{"compound": "hexagonal gallium nitride", "system": "diffusion of interstitial arsenic, path: the lowest for long-range travel within one plane, charge +3", "method": "DFT (r2SCAN)", "remark": "a rival form or path lies close; it may have changed its form; not checked against measurements", "diffusion barrier at -2% equibiaxial strain in the (001) plane [eV]": 1.344}
{"compound": "monoclinic ZrO2", "space_group": "P21/c", "system": "Al migration by the interstitial mechanism, path: the lowest for long-range travel within one plane, charge +3", "method": "DFT (r2SCAN)", "remark": "it may have changed its form; not checked against measurements", "diffusion barrier at -2% equibiaxial strain in the (001) plane [eV]": 2.357}
{"compound": "α-alumina", "space_group": "R-3c", "system": "diffusion of interstitial nitrogen, path: the lowest for long-range travel, charge +3", "method": "DFT (r2SCAN)", "remark": "depends on the cell's size; a rival form or path lies close; it may have changed its form; not checked against measurements", "diffusion barrier at -2% equibiaxial strain in the (001) plane [eV]": 3.536}
{"compound": "w-aluminum nitride", "system": "diffusion of interstitial vanadium, path: the lowest for long-range travel within one plane, charge +2", "method": "DFT (r2SCAN)", "remark": "depends on the cell's size; a rival form or path lies close; the supercell may bias an open shell's anisotropy; a doubtful electronic state; it may have changed its form; not checked against measurements", "diffusion barrier at -2% equibiaxial strain in the (001) plane [eV]": 2.422}
{"compound": "4H-silicon carbide", "system": "diffusion of interstitial cobalt, path: the lowest for long-range travel within one plane, charge 0", "method": "DFT (r2SCAN)", "remark": "the supercell may bias an open shell's anisotropy; a doubtful electronic state; it may have changed its form; not checked against measurements", "diffusion barrier at -2% equibiaxial strain in the (001) plane [eV]": 1.953}